First-principles data

According to PBEsol, intermetallic ScPt6In (P4/mmm, no. 123) has a lowest optical-branch frequency at the BZ center (negative for an imaginary mode) of 82.81 cm^-1, a basal-plane resistivity due to electron-phonon scattering at room temperature of 16.10 μΩ cm, a phonon-limited electrical resistivity ρc at room temperature of 18.12 μΩ cm, an electron-phonon coupling constant λ of 0.282 and an electron mean free path λ (300 K) of 8.214 nm.

At the WC level, Al1 Cd1 Ga1 S1 Se3 (P1, no. 1) (biaxial ε∥ = +2%, (001) plane) shows a calculated Eg^dir of 1.738 eV.

At the r2SCAN+SOC level, intermetallic Ta3Ru (P4/mmm, no. 123) shows a calculated band-gap energy of 0.0 eV.

According to PET-OMAD-S (machine-learned potential), intermetallic BaCaCu2Ga2 (P-3m1, no. 164) has an elastic constant C44 of 10.92 GPa, a ν_VRH of 0.337, an aggregate compressional wave velocity VP of 3.530 km s⁻¹, a transverse acoustic velocity vT in polycrystalline form of 1.752 km s⁻¹ and a Debye temperature from elastic constants of 208.0 K.

According to PBEsol, ZrTiGe2O8 (Immm) (at 10 GPa) has a lowest optical-branch frequency at the BZ center (negative for an imaginary mode) of -37.62 cm^-1.

At the r2SCAN+SOC level, InAl2P2Bi (P3m1) (remark: doubtful) shows a density of states within about 0.2 eV of the Fermi energy of 0.294 states/eV per atom.

According to r2SCAN, NaAu2AlF6 (R-3) has an E_form of -2.3 eV per atom.

According to r2SCAN, Na2AgCl3 (sodium silver chloride) (Immm, no. 71) (biaxial ε∥ = -1%, (001) plane) (remark: without LO-TO splitting) has a top zone-centre optical mode of 210 cm^-1.